At the r²SCAN level, Ca2LaAu2 in P4/mbm shows a shortest Au–Au distance of 2.93 Å, a minimum La–Au interatomic distance of 3.10 Å and a minimum Ca–Au interatomic distance of 3.22 Å. At the r2SCAN+rVV10 level, C20H13BrO2S in P-1 shows a minimum C–H interatomic distance of 1.08 Å, a minimum C–O interatomic distance of 1.36 Å, a shortest C–C distance of 1.38 Å, a minimum O–S interatomic distance of 1.49 Å and a minimum C–Br interatomic distance of 1.90 Å.